Computed values

HSE06 run on Y2Ru4Ge2AsP (space group Amm2) finished: formation energy = -1.01 eV atom⁻¹